First-principles data

formula	case	method	remark	long-range migration barrier from the deepest site (charge +1) [eV]
low-density a-InGaZnO<sub>4</sub> (5.24 g/cm³) with interstitial H	168-atom sample no. 5	r2SCAN	a learned potential made the glass; the activation energy is too high, to judge by measurements	1.24